Si2N2O (Cmc21), Ti on Si's site, net spin 2 μB at charge -2 and 1 μB at charge -3, in a metastable form at charge -2 by HISS (remark: one charge is never the lowest (negative U); such values missed their lab check) => emission FWHM at 0 K for electron capture in charge state -2 0.72 eV, emission linewidth at 0 K for hole capture by the -3 charge state 0.66 eV